According to DFT (PBEsol), Sr2Co3Ge (R-3m) has a transverse speed of sound in a polycrystal of 1.925 km/s and an elastic Debye temperature of 251.4 K.

At the r2SCAN+rVV10 level, Ta4ON (I-4m2) shows a calculated band gap of 0.00 eV.

According to HSE06 hybrid DFT, InMgTlCl6 (P312) has an energy of formation of -1.49 eV per atom.

At the TPSS level, AgZrSi (P-6m2) shows a density of states within about 0.2 eV of the Fermi level of 0.517 states/eV per atom and a mean Fermi velocity of 2.809 10⁵ m/s.